{"formula": "bare Cu(100)", "case": "N atom (in NH2; bonded to 2 H, and to 2 Cu of the surface; one of 2 alike) of the adsorbed product of the step N2H4 → NH2* + NH2* (N2H4 dissociates at its N-N bond), coverage 0.99 per nm²", "xc": "PBEsol ΔSCF on r²SCAN+rVV10 geometries", "remark": "the product may have lower forms", "N 1s core-level binding energy relative to E_F (calibrated against one experimental peak) [eV]": 397.73}
{"formula": "amorphous In-Ga-Zn oxide (In:Ga:Zn = 1:4:1)", "case": "O atom (bonded to 1 In and 2 Ga at 1.89 to 2.04 Å), defect-free, quenched sample 3", "xc": "r²SCAN", "remark": "such values missed their lab check; a learned potential made the glass", "nuclear quadrupole coupling constant C_Q of ¹⁷O [MHz]": 6.14, "EFG asymmetry parameter η": 0.42}
{"formula": "W", "sg": "Pm-3n", "case": "P trapped at a vacancy, the lowest of the inequivalent W sites, P next to 10 W, including the vacancy's formation, P taken from P2 gas", "xc": "PBEsol on rescaled r²SCAN geometries", "remark": "not checked against measurements", "heat of solution without zero-point correction [eV]": -0.45, "zero-point-corrected dissolution energy (zero-point term from r²SCAN) [eV]": -0.43}
{"formula": "AlN (wurtzite), Be content 8.33% and Sn content 8.33% of cation sites", "case": "stress-free, one quasi-random Al40Be4Sn4N48 cell, lowest unconstrained path found for polarization reversal in 48 formula units", "xc": "DFT-LDA", "remark": "not checked against measurements", "polarization switching barrier [meV per formula unit]": 86.8}
{"formula": "Hf0.5Zr0.5O2 + 12.5 at.% Sc (cation basis), orthorhombic Pbca, antipolar, with 3.12% of O sites empty to balance the dopant charge", "case": "clamped to the polar phase's (111) plane at -2% biaxial strain, in its own lowest orientation, one quasi-random Hf14Zr14Sc4O62 cell", "xc": "HSE06 on r²SCAN+rVV10 geometries", "remark": "not checked against measurements", "calculated E_g (counting any defect levels) [eV]": 5.2}
{"formula": "a regular Ge-Ge bond near the interface of nitrided GeO2 on Ge(001)", "case": "1.1 Å into the Ge from interface 2, at a site bonded to 3 Ge + 1 N", "xc": "TASK", "remark": "one site in one model; one charge is only metastable; the same calculation in HSE06 missed its lab check", "(+2/0) charge transition level above the Ge VBM [eV]": -0.94}
{"formula": "θ-Al2O3", "sg": "C2/m", "case": "Mg–Mg complex (MgAl–MgAl), charge 0, spin 1, on the Al site with 6 O at a mean 1.93 Å and the Al site with 6 O at a mean 1.93 Å, about Ci symmetry, nucleus: O with 2 Al at 1.75 to 1.92 Å and 2 Mg at 2.01 to 2.06 Å, 2.83 Å from the atom with the most spin, mean of 2 alike", "xc": "HSE", "l = 1 component of the spin population in the atom's PAW sphere [electrons]": 0.027}
{"formula": "clean InAs(111)B-2×2", "case": "reaction Ga(C2H5)3(g) → Ga(C2H5)2* + C2H5* (dissociative adsorption) at two atoms of one trimer (bare As and bare As), 1.92 nm² cell", "xc": "rev-vdW-DF2//r²SCAN+rVV10", "remark": "not checked against measurements; other bonds change too", "ΔE_rxn from the separated reactants to the product [eV]": -0.16}